Simulation summary

Compound; Symmetry; Method; Remark; Energy of mixing from Zn3InAlSe6 and Zn3InAlS6 in the R3 structure [meV/atom]
triclinic Zn₃InAlSe₃S₃; P1, triclinic; PBEsol+D3(BJ); doubtful: it includes the strain energy of another functional's geometry; 3.584